Formula & Space group & System & Method & Remark & Result \\
\hline
hydroxylated m-ZrO2(-111) slab with 4.5 bridge-bonded OH per nm² of surface & - & C atom (bonded to H, C and N; one of 2 alike) of intact adsorbed 1,3-dimethylimidazol-2-ylidene, adsorbate coverage of 0.75 per nm² & r2SCAN+rVV10 & a bond of the surface opens & bond length C-H 1.08 Å; bond length C-C 1.35 Å; bond length C-N 1.37 Å; height above the adsorbate-free surface's top heavy atom 3.4 Å \\
an O vacancy with added H near the interface of amorphous HfO2 on amorphous Al2O3 & - & 0.9 Å into the amorphous Al2O3 from interface 1 & r2SCAN & one site in one model; the glass itself may hold the carrier; includes a wider rearrangement of the stack; the same calculation in HSE06 missed its lab check & transition level above valence band of amorphous HfO2 (+1/-1) 3.95 eV \\
amorphous InGaZnO4 & - & O atom (bonded to 3 In and 1 Zn; 2.61 Å from the defect) at an O vacancy holding two H (charge 0; as one H on metal and a hydroxyl; the missing O was bonded to 3 In; nearest metals In at 2.0 Å, In at 2.2 Å, In at 2.3 Å, Zn at 3.0 Å and In at 3.2 Å) & r2SCAN & not checked against measurements; a learned potential made the glass; includes a lasting rearrangement of the glass; with the core hole its sign may differ & initial-state O 1s binding-energy shift (relative to its element's mean in the defect-free film) 0.26 eV; initial-state O 1s binding-energy shift (relative to the same atom without the defect) 0.15 eV \\
B adatom on Cu(110) & - & - & r2SCAN+rVV10 & this method missed its lab check on barriers; the adatom is metastable, as it's lower once it enters or rearranges the surface & hopping diffusion barrier in the easiest direction 0.223 eV; hopping diffusion barrier in the second easiest direction 1.605 eV \\
BAs & F-43m & in tension along [211], other stresses relaxed & r2SCAN & - & volume change (at 15% tensile strain) 12.4 %; volume change (at 16.2% tensile strain) 13.6 %; volume change (at 17.5% tensile strain) 14.7 %; volume change (at 18.1% tensile strain) 15.3 %; volume change (at 18.8% tensile strain) 15.9 %; volume change (at 20% tensile strain) 17.2 % \\
wurtzite AlN & P63mc & Zr on Al's site next to interstitial H, charge +1, spin 1/2, about Cs symmetry, nucleus: Al with 4 N at 1.88 to 1.90 Å, 4.06 Å from the atom with the most spin & HSE06 & this charge is never the stable one & quadrupole coupling eQVzz/h of ²⁷Al 3.04 MHz; field-gradient asymmetry η 0.07; net spin on the atom (in its Voronoi cell) 0.009 electrons; net s spin on the atom (in its PAW sphere) 0.002 electrons; net p spin on the atom (in its PAW sphere) 0.005 electrons; net d spin on the atom (in its PAW sphere) 0.002 electrons \\
an N vacancy with added H near the interface of Al2O3 on GaN(0001) & - & 0.9 Å into the GaN from interface 2, the N face, (000-1), of GaN against Al2O3 & HISS & one site in one model; a metastable level in HSE06; the same calculation in HSE06 missed its lab check & transition level above valence band of GaN (+1/0) 2.89 eV \\
amorphous multicomponent oxide with In, Ga and Zn cations in a mole ratio of 5:1:6 & - & O atom (bonded to 2 In and 2 Zn; 3.49 Å from the defect) at interstitial H (charge +1; as a hydroxyl; nearest metals In at 2.6 Å, In at 2.6 Å, Zn at 2.7 Å, Zn at 2.7 Å and In at 3.0 Å) & HSE06 on r2SCAN geometries & such values missed their lab check; a learned potential made the glass & quadrupole coupling C_Q of ¹⁷O -3.03 MHz \\
a-Ga-Zn-O (cation ratio Ga:Zn = 1:2) & - & Zn atom (bonded to 4 O; 3.81 Å from the defect) at an O vacancy holding one H (charge +1; as H on metal; the missing O was bonded to 4 Zn; nearest metals Zn at 1.7 Å, Zn at 2.0 Å, Zn at 2.2 Å, Zn at 2.7 Å and Zn at 3.2 Å) & r2SCAN & not checked against measurements; a learned potential made the glass; without the cell's charged background, about 0.2 eV higher per unit of positive charge; with the core hole its sign may differ & initial-state Zn 1s binding-energy shift (relative to its element's mean in the defect-free film) 0.05 eV; initial-state Zn 1s binding-energy shift (relative to the same atom without the defect) 0.04 eV \\
a-In-Ga-O (cation ratio In:Ga = 1:5) & - & Ga atom (bonded to 4 O; to 5 O without the defect; 2.13 Å from the defect) at an O vacancy (charge 0; the missing O was bonded to 3 Ga; nearest metals Ga at 1.5 Å, Ga at 2.0 Å, Ga at 2.1 Å, In at 3.5 Å and Ga at 3.7 Å) & r2SCAN & not checked against measurements; a learned potential made the glass; with the core hole its sign may differ & initial-state Ga 1s binding-energy shift (relative to its element's mean in the defect-free film) 0.46 eV; initial-state Ga 1s binding-energy shift (relative to the same atom without the defect) 0.41 eV \\
gas-phase ion-pair formation e⁻ + PCl2(SMe) → PCl2⁻ + SMe⁺ (rearranged) + e⁻ & - & - & PBE0-D3(BJ)//ωB97X-D3(BJ) & not checked against measurements & thermochemical threshold energy at 0 K 9.14 eV \\
β-gallia & No. 12 & sulfur–magnesium defect pair (SO–MgGa), charge +3, at a 6-fold site of Ga and a 3-fold site of O, C1 symmetry, local vibrational mode: the highest of 2, mainly a stretch of O-S & PBEsol at r2SCAN's lattice & its lab check passed, but had no case like this; may lie within the host's longitudinal optical band & harmonic wavenumber 829 cm-1 \\